Task: estimate the r2SCAN+rVV10 result for a near-interface Mo vacancy in the amorphous SiO$_{2}$/monolayer MoS$_{2}$ stack (depth 3.1 Å in the MoS$_{2}$ monolayer from interface 1, 6 S neighbours) (remark: one site in one model; one charge is only metastable; includes a wider rearrangement of the stack; the carrier is trapped on other atoms nearby; not converged with the cell's size; a broken-symmetry spin state; the same calculation in HSE06 missed its lab check).
Answer: trap level E$_{t}$(-2/-3) measured from E$_{V}$ of the MoS$_{2}$ monolayer 2.01 eV